First-principles data

With PET-OMat-S (machine-learned potential), we obtain for CaNi$_4$GeP$_2$ (P4/mmm) a second-order elastic constant C$_{44}$ of 71.12 GPa, a ν$_H$ of 0.309, a v$_L$ (polycrystal) of 5.721 km s⁻¹, a transverse wave speed c$_T$ in a polycrystalline solid of 3.006 km s⁻¹ and an elastic-constant Debye temperature T$_D$ of 415.1 K. Calculations on KCuF$_2$ (I$\bar{4}$2d) with mBJ yield a theoretical minimum vertical band gap of 1.113 eV.